formula & system & theory & remark & result \\
\hline
missing O atom with 2 H atoms added, near the boundary of amorphous Al$_{2}$O$_{3}$ on amorphous InGaZn$_{4}$O$_{7}$ & a-InGaZn$_{4}$O$_{7}$ side of interface 2, d = 0.2 Å & HISS & one site in one model; the passivant doesn't stay bonded at the defect; includes a wider rearrangement of the stack; the same calculation in HSE06 missed its lab check & Fermi level above the amorphous InGaZn$_{4}$O$_{7}$ VBM at which charge states +4 and +2 have equal formation energy 2.80 eV \\
missing O atom with 2 H atoms added, near the boundary of amorphous HfO$_{2}$ on amorphous InGaZn$_{4}$O$_{7}$ & a-InGaZn$_{4}$O$_{7}$ side of interface 1, d = 0.6 Å & DFT-r2SCAN & one site in one model; one charge is only metastable; the glass itself may hold the carrier; the same calculation in HSE06 missed its lab check & Fermi level above the amorphous InGaZn$_{4}$O$_{7}$ VBM at which charge states +2 and 0 have equal formation energy 2.27 eV \\